First-principles data

* SnPb3Ge4Si4 (#1): PBEsol mean interatomic distance between lead and its 4 nearest neighbouring atoms 2.905 angstrom
* SnPbSi4Ge6 (#21): PBEsol mean interatomic distance between lead and its 4 nearest neighbouring atoms 2.649 angstrom